Computed values

SOGGA run on Ba2MgAl3Ge4 (C222, no. 21), substitutional Ga on the Al site (5-fold site), substitution level 1/9 (remark: doubtful: it includes the strain energy of another functional's geometry) finished: substitution energy = -0.08 eV
r2SCAN run on Zr3GeSi (C2/m, no. 12), neutral vacant Zr site (next to 2 Ge and 2 Si), 30-site supercell finished: density of states within about 0.4 eV of the Fermi level = 0.648 states/eV per atom
r2SCAN run on PdNi2Si4 (R-3m, no. 166), (10-11) surface plane, 12.6-Å-thick slab finished: surface energy = 1.51 J/m2
PBEsol run on Sr2HfTe4 (Pbam, no. 55), (100) surface plane, 8.2-Å-thick slab finished: ionization energy = 4.49 eV
r2SCAN run on BaAuAl2Ge (I4mm, no. 107), (100) surface plane, 11.1-Å-thick slab finished: mean distance to the nearest neighbour = 2.749 Å, distance between the film's outermost nuclei = 9.208 Å, shortest distance between two atoms = 2.530 Å
GAM run on PtPdNi2 (R-3m, no. 166) finished: density of states within about 0.2 eV of the Fermi level = 1.575 states/eV per atom, mean Fermi velocity = 2.738 10⁵ m/s, spin polarisation near the Fermi level = -79.82 %, largest spin moment on one atom = 0.845 μB
r2SCAN run on Cd3Zn2S5 (R3m), P substituting for S (site 5 of 5), 5% P (remark: doubtful: the moment doesn't fit the electron count, so bands are partly filled on this k-mesh) finished: net spin moment of the cell = 0.557 μB, largest spin moment on one atom = 0.098 μB
HSE06 run on galena (PbS) (Fm-3m), Sn substituting for Pb, 3.7% Sn finished: calculated widest gap near the Fermi level = 0.797 eV, calculated gap between filled and empty levels = 0.797 eV; vs measured: undoped PbS (Fm-3m): band gap = 0.41 eV (direct)
v2-sregTM run on Mo4P3As5 (Cm, no. 8), substitutional Ge on the As site (site 3 of 5), substitution level 1/15 finished: density of states within about 0.4 eV of the Fermi level = 0.336 states/eV per atom
MS2 run on Mg3Cd5S6Se2 (Cm, no. 8), neutral Li interstitial, 32-atom cell, μi = μi(pure element) (remark: doubtful: it includes the strain energy of another functional's geometry) finished: formation energy = 0.48 eV
PET-OMAD-S (machine-learned potential) run on TiPt8 (I4/mmm, no. 139), (100) surface plane, 12.4-Å-thick slab finished: surface energy = 2.36 J/m2
r2SCAN run on Sr3Bi2 (P-3m1, no. 164), (11-20) surface plane, 5.6-Å-thick slab finished: surface energy = 0.52 J/m2
PET-MAD-S 1.6 (machine-learned potential) run on Mg2ZrRh (P4mm, no. 99) (remark: doubtful: it relaxed to a cell whose proportions differ from the given one's by over 8%) finished: lowest optical phonon at the zone centre (negative if imaginary) = 131.4 cm⁻¹
PBEsol+DMFT run on Na2CdMnCl6 (R3, no. 146), neutral Mn self-interstitial, 30-site supercell finished: largest lasting moment of a d shell in the paramagnet = 4.871 μB, largest instantaneous moment of a d shell = 4.884 μB
r2SCAN run on Sc7CBr12 (R3, no. 146), substitutional Se on the Br site (site 3 of 4), substitution level 1/24 finished: density of states within about 0.4 eV of the Fermi level = 0.406 states/eV per atom
PBEsol run on Ba4Ga6Al8SiGe (I-42m) finished: volume = 22.0 Å³/atom
PBEsol run on Mn2Fe2CoPd2Ni (Fmmm) finished: bulk modulus = 154 GPa
MS1 run on Ir4Co, thin film exposing the (0001) face, thickness ≈ 11 Å, indexed as {111} in the underlying cubic cell finished: density of states within about 0.2 eV of the Fermi level = 1.111 states/eV per atom, spin polarisation near the Fermi level = -14.12 %, largest spin moment on one atom = 1.731 μB
r2SCAN+rVV10+SOC run on CuBi4Te7 (P-3m1, no. 164), substitutional Ti on the Bi site (site 2 of 2), substitution level 1/12 finished: density of states within about 0.4 eV of the Fermi level = 0.460 states/eV per atom
rVV10 run on Fe5Ge3 (Im-3m, no. 229) finished: elastic constant C44 = 100.5 GPa, highest zone-centre vibration of the computed cell = 290.5 cm⁻¹, largest spin moment on one atom = 2.542 μB, magnetocrystalline anisotropy (positive for an easy axis) = 0.000 meV/atom, magnetocrystalline anisotropy per volume (positive for an easy axis) = 0.000 MJ/m³, orbital moment of the most magnetic element = -0.001 μB; vs measured: Fe5Ge3 (B8_2, P63/mmc): ordered moment = 1.9 μB (for Fe, 0 K, 2d site); Fe5Ge3 (hexagonal, P63/mmc): magnetic anisotropy constant = -0.5 MJ/m³ (298 K, K1)
HSE06 run on ZrSbSe (Immm, no. 71) finished: calculated band gap = 0.00 eV
HSE12s run on LuClBr2 (C2/m, no. 12) finished: calculated band gap = 5.38 eV
PET-MAD-S 1.6 (machine-learned potential) run on Sc9ZrAl2 (P4/mmm), Ge substituting for Al, 1 in 4 finished: substitution energy = -0.71 eV
PBEsol run on Nb2IrPdSi2 (Pmc2_1, no. 26), (010) surface plane, 7.3-Å-thick slab finished: density of states within about 0.2 eV of the Fermi level = 0.775 states/eV per atom